DFT results

Compound; Space group; Case; Functional; Remark; Arrhenius activation energy at 300 °C of the net-transport (not tracer) diffusivity of Mo (in the basal plane) [eV]; Log10 of the net-transport (not tracer) diffusivity of Mo in cm²/s at 100 °C (in the basal plane); Log10 of the net-transport (not tracer) diffusivity of Mo in cm²/s at 300 °C (in the basal plane); Log10 of the net-transport (not tracer) diffusivity of Mo in cm²/s at 400 °C (in the basal plane)
Mo5Si3; I4/mcm; ideal stoichiometry; PBEsol + transition-state theory with r2SCAN vibrations; "the same calculation in r2SCAN missed its lab check on diffusion in compounds; a lower path may exist"; 5.67; -75.9; -49.3; -41.9